DFT results

compound; symmetry; theory; calculated band gap Eg [eV]
monoclinic AsB₆P₅; Cm; M08-HX; 4.0